First-principles data

BEEF-vdW gives Se substituting for Cl in Rb2AgBr3Cl [Amm2] (25% Se) a density of states within about 0.4 eV of the Fermi level of 0.449 states/eV per atom.